{"formula": "AlN", "sg": "P6_3mc", "case": "ordered substitutional alloy with Cd occupying 1/8 of the Al sites, hexagonal wurtzite, P3m1-symmetric Al7CdN8 cell with no net charge, shear deformation in the (10-10)[-12-10] system, otherwise stress-free", "xc": "r²SCAN", "net magnetic moment of the 16-atom cell under a shear strain of 17.5% [Bohr magnetons]": 1, "net magnetic moment of the 16-atom cell under a shear strain of 21% [Bohr magnetons]": 1, "net magnetic moment of the 16-atom cell under a shear strain of 24.5% [Bohr magnetons]": 0.99, "net magnetic moment of the 16-atom cell under a shear strain of 26.2% [Bohr magnetons]": 0.99, "net magnetic moment of the 16-atom cell under a shear strain of 28% [Bohr magnetons]": 0.95}
{"formula": "Ni", "sg": "Fm-3m", "case": "in shear on (001) along [100], other stresses relaxed", "xc": "GGA-PBEsol", "net magnetic moment of the 1-atom cell under a shear strain of 14% [Bohr magnetons]": 0.61}